Q: What does ωB97X-D3(BJ) give for the reactant complex (RC) for HfCl4 + Si(NH2)(OSiH3)3 → Hf(NH2)Cl3 + SiCl(OSiH3)3 in the gas phase (singlet; second reactant: a molecular model of an amino group on oxide; surface modeled: silicon oxynitride)?
A: The Hf–Cl distance (bond broken in the reaction) is 2.42 Å, the Hf-Cl MBO (bond broken on reaction) is 0.94, the Si–N distance (bond broken in the reaction) is 1.75 Å, the Si-N MBO (bond broken on reaction) is 1.09, the Hf–N distance (bond formed in the reaction) is 2.37 Å and the Hf–N Mayer BO (bond made in the reaction) is 0.45.

Task: estimate the harmonic transition-state theory on r2SCAN+rVV10//rev-vdW-DF2 result for the reaction RhCl(PF3)2* → RhCl(PF3)* + PF3* on Rh(111) precovered with 6.4 Cl per nm² (1.57 nm² cell) (remark: the same calculation in rev-vdW-DF2 missed its lab check on clean surfaces' barriers; the saddle has no imaginary mode on a rigid slab; the saddle is mainly another motion than the bond's breaking; the slab's lower magnetic state isn't used; may be too fast, as any rise to the separated fragments isn't counted).
Answer: 200 °C forward rate constant, log10(k/s⁻¹) -1.9, 300 °C forward rate constant, log10(k/s⁻¹) 0.7 and 400 °C forward rate constant, log10(k/s⁻¹) 2.6

Q: What does LDA on r2SCAN+rVV10 geometries give for a vacancy of oxygen at the 180-degree domain wall on (010) in polar orthorhombic (Pca21) HfO2 (with the tetragonal pattern reversed and the polar layers in register, which is locally Pbca, charge 0, defect at (0.25, 0.25, 0.25) of the non-polar parent's cell, 4-fold O site, one defect per 53 Å² of wall, wall moving with oxygen staying in its cation tetrahedron) (remark: not checked against measurements)?
A: The migration barrier for the domain-wall step through the defect, easier direction is 1.968 eV, the activation energy for the domain wall to step through the defect (harder direction) is 1.979 eV, the highest overall energy barrier for domain-wall motion past the defect in the easier direction is 2.014 eV, the overall energy barrier for the domain wall to pass the defect, harder direction is 2.020 eV and the energy barrier for moving the defect-free domain wall over the same wall area is 1.975 eV.

Task: estimate the optB88-vdW//rev-vdW-DF2 result for CH3NH adsorbed on Al-terminated Al3Ta(110) (remark: the same calculation in rev-vdW-DF2 missed its lab check).
Answer: formation energy taking CH4(g), NH3(g) and H2(g) as reference states -0.38 eV

Q: What does B2GP-PLYP-D3(BJ)//ωB97X-D3(BJ) give for the gas-phase dissociative ionization e⁻ + Rh(C5Me5)(cod) → Rh(C5Me5) + cod⁺ + 2 e⁻ (cod: 1,5-cyclooctadiene) (remark: not checked against measurements; the double hybrid and the other functionals disagree)?
A: The 0 K thermochemical threshold energy is 12.99 eV.

Q: What does rev-vdW-DF2 give for the reaction SiCl* → Cl* + Si* on Sc/Si-terminated ScSi(010) (axes c < a < b) (remark: this method missed its lab check; a bond is so stretched that an adsorbate may be little more than its pieces)?
A: The E_TS − E_IS, with the adsorbed reactant as initial state is 0.02 eV.

Task: estimate the DD-r2SCAN result for Ir on Si's site in 4H-SiC [P63mc] (in its lowest form at each charge) (remark: not checked against measurements).
Answer: charge-state -1 relaxation volume, Fermi level pinned to the valence band edge 7.0 Å^3, Ω_rel for q = -1 with E_F at the conduction-band minimum 6.6 Å^3, slope of defect formation energy vs. (001) biaxial tensile strain, charge state -1, Fermi level at VBM -124 meV/%, strain derivative of the defect formation energy for uniaxial stress along [100] (tensile strain positive), charge state -1, E_F at the VBM, minimum over defect orientations -67 meV/% and strain coefficient of the formation energy (tension positive) for uniaxial loading along [100] with free lateral relaxation, most positive over orientations, charge -1, Fermi level at E_V -41 meV/%

Q: What does r2SCAN+rVV10 give for polar orthorhombic (Pca21) Hf0.5Zr0.5O2 with Ga on 6.25% of the cation sites and compensating vacancies on 1.56% of the O sites ((001) film at -2% biaxial strain, one quasi-random Hf15Zr15Ga2O63 cell)?
A: The volume per cation is 32.43 Å^3, the average anion off-centring along the polar direction, relative to the fluorite sites is 0.262 Å and the mean of the two in-plane normal stresses (positive in tension) is -9.5 GPa.

Task: estimate the LDA result for tetragonal (P42/nmc) HfO2 with Ba on 6.25% of the cation sites and Mo on 6.25% of the cation sites (stress-free, one quasi-random Hf28Ba2Mo2O64 cell) (remark: not checked against measurements; the tetragonal cell is distorted, and is tetragonal only on average).
Answer: average high-frequency dielectric constant ε_∞ 5.36

Task: estimate the rev-vdW-DF2 result for an ordered monolayer of the amine C18H39N (R-NH2 → RNH2*, R = octadecyl) on bare monoclinic WO3(001) (remark: not checked against measurements; a small difference, which magnifies errors).
Answer: differential reaction energy per molecule from 1.84 to 3.69 molecules/nm² (negative = favorable) -3.1 eV

Q: What does PBE0-D3(BJ)//ωB97X-D3(BJ) give for the gas-phase dissociative ionization e⁻ + CH2NHMe → NHMe + CH2⁺ + 2 e⁻ (parent molecule: methylaminomethyl radical) (remark: not checked against measurements)?
A: The 0 K thermochemical threshold energy is 14.70 eV.

Task: estimate the RPBE//r2SCAN+rVV10 result for the reaction H2S(g) → SH* + H* (dissociative adsorption) at two neighbouring rebonded atoms at a step's foot (bare Si and bare Si) on otherwise H-saturated Si(001)(2×1) containing rebonded SB steps (4.73 nm² slab cell) (remark: r2SCAN+rVV10 missed its lab check on barriers; a lower path may exist; the saddle may be that of another motion).
Answer: E_a from the adsorbed state 0.02 eV, transition-state energy relative to the separated reactants -0.31 eV and backward reaction barrier 2.13 eV

Q: What does RPBE at r2SCAN's lattice give for interstitial O neighboring Zr on the In site (O(i)–Zr(In)) in bixbyite indium oxide (charge +1, C1 symmetry, local vibrational mode: the highest of 2, mainly a stretch of O-O) (remark: its lab check passed, but had no case like this)?
A: The vibrational frequency in the harmonic approximation is 886 cm⁻¹.

Task: estimate the LDA result for wurtzite Al0.75Sc0.25N containing 16.7 at.% yttrium relative to total cations ((0001) film, biaxial strain ε = +3%, one quasi-random cation arrangement in an Al28Sc12Y8N48 cell) (remark: not checked against measurements).
Answer: longitudinal bulk acoustic wave velocity along the c axis, open circuit 7.64 km s⁻¹

Task: estimate the r2SCAN result for H trapped at a vacancy of Al in TiAl3 [I4/mmm] (the lowest of the inequivalent Al sites) (remark: not checked against measurements).
Answer: log10 of the vacancy concentration per host atom required to trap 50% of the H at 100 °C -8.6, log10 of the vacancy concentration per host atom required to trap 50% of the H at 400 °C -5.3 and log10 of the vacancy concentration per host atom required to trap 50% of the H at 800 °C -3.8

Task: estimate the r2SCAN+rVV10 result for the etch step (*O)3SiH + H2O(g) → (*O)3Si(OH) + H2(g) (H2O replacing H) on α-cristobalite SiO2(101) with 4.9 Si-H per nm² (1.63 nm² cell) (remark: this method missed its lab check on barriers).
Answer: E_a (from the adsorbed state) 1.60 eV, transition-state energy relative to the separated reactants 1.31 eV, transition-state energy relative to the adsorbed products 2.45 eV and ΔE_overall (maximum of later-state minus earlier-state energy, incl. desorption) 1.60 eV